Computed values

compound  space group  case  functional  remark  result
monoclinic HfO2  P21/c  interstitial Cu, net spin 0 μB at charge +1 and 1 μB at charge 0  DD-r2SCAN  one charge is never the lowest (negative U); the host also self-traps holes; such values missed their lab check  emission FWHM at 0 K for hole capture in charge state 0 0.55 eV
GaN  -  gallium-site silver (Ag(Ga)), μ_tot(q = +1) = 3 μB, μ_tot(q = 0) = 2 μB  HSE06 hybrid DFT  such values missed their lab check  emission linewidth at 0 K for electron capture by the +1 charge state 0.34 eV
alpha-quartz SiO2  P3221  interstitial Pt, net spin 0 μB at charge +2 and 1 μB at charge +1  r2SCAN meta-GGA  a lower electronic state was found; such values missed their lab check  emission linewidth at 0 K for electron capture by the +2 charge state 0.63 eV
β-Si3N4  P63/m  interstitial Fe, net spin 3 μB at charge +1 and 2 μB at charge 0  r2SCAN meta-GGA  such values missed their lab check  emission linewidth at 0 K for electron capture by the +1 charge state 0.50 eV; emission FWHM at 0 K for hole capture in charge state 0 0.53 eV